First-principles data

Ba₃Al₃CdAu₄ (space group Cm, no. 8) | PET-MAD-S 1.6 (machine-learned potential) (remark: without LO-TO splitting) | ω_max(Γ): 302 1/cm
BiSF (space group P3m1) | r2SCANh | strong-absorption edge at α = 10 × 10⁴ cm⁻¹: 3.243 eV | optical reflectance for 589 nm light: 24.47 % | index of refraction n for 589 nm light: 2.958 | 589 nm extinction coefficient: 0.003 | index of refraction n for 193 nm light: 2.143 | 193 nm extinction coefficient: 2.318
ScAgGa (space group P6̄m2, no. 187) | MACE-MPA-0 (machine-learned potential) | average volume per atom: 18.8 Å3/atom
Mg₂SiO₄ (space group I4/mmm, no. 139) | HSE06 | calculated electronic band gap: 5.36 eV [experimental value: Mg2SiO4 (forsterite, olivine, Pnma): band gap = 8.8 eV (approximate)]